r2SCAN run on N2 Nb1 Sn2 Ti3 (P3m1) finished: imaginary part of the interband dielectric function at 3 eV = 12, imaginary part of the interband dielectric function at 5 eV = 9.8
r2SCAN run on Pt3 Ta1 (P63/mmc) finished: imaginary part of the interband dielectric function at 3 eV = 29, imaginary part of the interband dielectric function at 5 eV = 11
r2SCAN run on Y4NiPt3 (Pmm2) finished: imaginary part of the interband dielectric function at 3 eV = 11, imaginary part of the interband dielectric function at 5 eV = 7.2
r2SCAN run on Ga1 La2 Ru2 (C2/c) finished: imaginary part of the interband dielectric function at 3 eV = 16, imaginary part of the interband dielectric function at 5 eV = 7.7
r2SCAN run on Pt4 Sb3 Sr2 Zn1 (P-4m2) finished: imaginary part of the interband dielectric function at 0.5 eV = 48, imaginary part of the interband dielectric function at 0.75 eV = 21, imaginary part of the interband dielectric function at 1 eV = 17, imaginary part of the interband dielectric function at 1.25 eV = 18, imaginary part of the interband dielectric function at 1.5 eV = 19, imaginary part of the interband dielectric function at 2 eV = 12
r2SCAN run on Pd1 Ru1 Sn2 Sr1 (P4/nmm) finished: imaginary part of the interband dielectric function at 0.5 eV = 46, imaginary part of the interband dielectric function at 0.75 eV = 40, imaginary part of the interband dielectric function at 1 eV = 32, imaginary part of the interband dielectric function at 1.25 eV = 25, imaginary part of the interband dielectric function at 1.5 eV = 16, imaginary part of the interband dielectric function at 2 eV = 14
r2SCAN run on η2-CuAl finished: imaginary part of the interband dielectric function at 3 eV = 22, imaginary part of the interband dielectric function at 5 eV = 5.5
r2SCAN run on Au1 In3 La4 (P4/mmm) finished: imaginary part of the interband dielectric function at 0.5 eV = 45, imaginary part of the interband dielectric function at 0.75 eV = 43, imaginary part of the interband dielectric function at 1 eV = 37, imaginary part of the interband dielectric function at 1.25 eV = 30, imaginary part of the interband dielectric function at 1.5 eV = 24, imaginary part of the interband dielectric function at 2 eV = 24
r2SCAN run on B2 YRh (Pm-3m) finished: imaginary part of the interband dielectric function at 3 eV = 9.0, imaginary part of the interband dielectric function at 5 eV = 9.4
r2SCAN run on C2 Hf1 Sc2 (R-3m) finished: imaginary part of the interband dielectric function at 3 eV = 8.9, imaginary part of the interband dielectric function at 5 eV = 7.8
r2SCAN run on Al2 Cr1 Ni1 Rh2 Ti2 (P-4m2) finished: imaginary part of the interband dielectric function at 3 eV = 19, imaginary part of the interband dielectric function at 5 eV = 10
r2SCAN run on Au4 Cu2 Sr1 (I4/mmm) finished: imaginary part of the interband dielectric function at 3 eV = 8.1, imaginary part of the interband dielectric function at 5 eV = 5.0
r2SCAN run on Sc2MnAg (P4/mmm) finished: imaginary part of the interband dielectric function at 3 eV = 8.5, imaginary part of the interband dielectric function at 5 eV = 5.7
r²SCAN+rVV10 run on C1 Se2 V2 (P-3m1) finished: imaginary part of the interband dielectric function at 3 eV = 15, imaginary part of the interband dielectric function at 5 eV = 7.0
r2SCAN run on Ga1 Ge1 Mn1 (I4/mmm) finished: imaginary part of the interband dielectric function at 3 eV = 19, imaginary part of the interband dielectric function at 5 eV = 14
r2SCAN run on Fe1 Ru1 Sc1 Zr1 (F-43m) finished: imaginary part of the interband dielectric function at 0.5 eV = 28, imaginary part of the interband dielectric function at 0.75 eV = 13, imaginary part of the interband dielectric function at 1 eV = 9.3, imaginary part of the interband dielectric function at 1.25 eV = 12, imaginary part of the interband dielectric function at 1.5 eV = 25, imaginary part of the interband dielectric function at 2 eV = 23